{"compound": "Hf3ZrCN3", "space_group": "Amm2", "method": "PBE+SOC", "remark": "doubtful: it includes the strain energy of another functional's geometry", "formation energy referenced to the Cmmm phases of Hf4CN3 and Zr4CN3 [meV atom⁻¹]": -6.425}